crystal	symmetry	case	theory	remark	apparent carrier density from the size of the mean Hall coefficient at 295 K [×10²² cm⁻³]	Hall mobility at 295 K per nm of mean free path [cm²/(V s)]
Hf4CuSi4	C2/m, #12	r2SCAN-optimized geometry with lattice parameters b < c < a	r2SCAN + Boltzmann transport with a constant mean free path	this method missed its lab check	0.932	3.14
β-Pd2As	-	r²SCAN geometry	r2SCAN with spin–orbit coupling + Boltzmann transport with a constant mean free path	the same calculation in r2SCAN missed its lab check	18.7	0.223
HfSb2	P4/nmm	r2SCAN structure	r2SCAN + Boltzmann transport with a constant mean free path	this method missed its lab check; may not be converged; so anisotropic that a polycrystal's value can lie far from the mean	1.84	1.79
LaCu2Si2	I4/mmm	r2SCAN structure	HSE06 + Boltzmann transport with a constant mean free path	the same calculation in r2SCAN missed its lab check	1.81	2.26
LuNi2B2C	I4/mmm, #139	r²SCAN geometry	LAK + Boltzmann transport with a constant mean free path	the same calculation in r2SCAN missed its lab check	2.56	2.50
NaHg	Cmcm	r2SCAN structure, axes c < a < b	r2SCAN with spin–orbit coupling + Boltzmann transport with a constant mean free path	the same calculation in r2SCAN missed its lab check; so anisotropic that a polycrystal's value can lie far from the mean	2.71	1.11
BaNb7O9	P4/mmm, #123	r²SCAN geometry	r2SCAN with spin–orbit coupling + Boltzmann transport with a constant mean free path	the same calculation in r2SCAN missed its lab check; so anisotropic that a polycrystal's value can lie far from the mean	6.40	0.356
Zr2Zn	I4/mmm, #139	r²SCAN geometry	HSE06 + Boltzmann transport with a constant mean free path	the same calculation in r2SCAN missed its lab check; the lattice has imaginary phonons at 295 K in one or more functionals	1.61	2.81